{"formula": "a-SiO2 with an OH site density of 4.1 sites/nm²", "case": "reaction O-H* + Ru(EtCp)2 → O-Ru(EtCp)* + EtCpH (Ru(EtCp)2 = bis(ethylcyclopentadienyl)ruthenium) at a full inhibitor layer of butanoic acid (bound by nPrCOOH + OH* → C4H7O2* + H2O; 3.4 per nm²), supercell area 1.45 nm², p_gas = 10 Pa", "xc": "transition-state theory on r2SCAN+rVV10", "remark": "not checked against measurements; a higher saddle may lie on the way; one patch of a glass that a learned potential made; the slab has a lower form; with estimated vibrations", "Arrhenius Ea of the reaction from the adsorbed state at 250 °C [eV]": 4.08, "log₁₀ of the Arrhenius prefactor for the surface reaction starting from the adsorbed state, in s⁻¹, at 250 °C": 11.1, "log10 of the rate constant from the adsorbed state in s⁻¹ at 250 °C": -28.2, "log10 kr (reverse reaction, kr in s⁻¹) at 250 °C": -0.4, "log10 γ (γ = reaction probability per collision) at 250 °C": -39.3}